| compound | space group | method | calculated band gap Eg [eV] |
|---|---|---|---|
| RaMgPH | P3m1 | DD-RSH-CAM | 2.78 |
| VIn2AlO6 | R3 | r²SCAN-L | 0.33 |